{"formula": "(112̄0) YAuSi surface", "sg": "P6₃mc", "case": "4.3 Å thick film", "xc": "HSE06", "electron affinity [eV]": 3.6}
{"formula": "FeIr3Rh12", "sg": "P4/mmm", "xc": "MACE-MPA-0 (machine-learned potential)", "bulk modulus [GPa]": 306}